DFT results

Ag$_{2}$Nb$_{3}$ (I4/mmm) / PBEsol / average volume per atom 17 Å³ per atom
Zn$_{2}$Zr$_{7}$HfMg$_{2}$ (I4mm) / r2SCAN / formation energy from the elements -0.1 eV per atom
Zn$_{2}$GeTe$_{4}$ (I$\bar{4}$2m), uniaxial strain ε = -1.5% along [100] / PBEsol / average volume per atom 29 Å³ per atom
Ca$_{8}$N$_{4}$Se (F$\bar{4}$3m) / r2SCAN / average volume per atom 23 Å³ per atom